{"formula": "RhPdO2", "sg": "R-3m", "case": "(10-10) surface, 4.4 Å film", "xc": "MS-PBEl", "remark": "doubtful: it includes the strain energy of another functional's geometry", "E_surf [J/m2]": 1.21}
{"formula": "Ni(1 1 1) slab", "case": "10.0 Å thick film", "measured": "Ni (Fm-3m): mean surface energy = 1.73 J/m²", "xc": "MEAM (force field)", "E_surf [J/m2]": 1.63}
{"formula": "CaCu2Al2", "sg": "I4/mmm", "case": "(100) surface, 6.2 Å film", "xc": "r²SCAN", "E_surf [J/m2]": 1.19}
{"formula": "Cu2SnSSe2(1 1 0) slab", "sg": "Cmc2_1", "case": "11.8 Å thick film", "xc": "HISS", "remark": "doubtful: it includes the strain energy of another functional's geometry", "E_surf [J/m2]": 0.43}
{"formula": "Pt5PdCu4", "sg": "P4/mmm", "case": "(110) surface, 3.9 Å film", "xc": "EAM (force field)", "E_surf [J/m2]": 2.45}
{"formula": "ordered NbW0.5Mo0.5C2(11-20) slab", "sg": "P3m1", "case": "5.9 Å thick film", "xc": "r²SCAN", "E_surf [J/m2]": 3.08}
{"formula": "BaCa2Sn(0 0 1) slab", "sg": "Cmcm", "case": "4.5 Å thick film", "xc": "PET-OMAD-S (machine-learned potential)", "E_surf [J/m2]": 0.48}
{"formula": "Mg2ZnO3", "sg": "Cmmm", "case": "(010) surface, 12.7 Å film", "xc": "WC", "remark": "doubtful: it includes the strain energy of another functional's geometry", "E_surf [J/m2]": 1.05}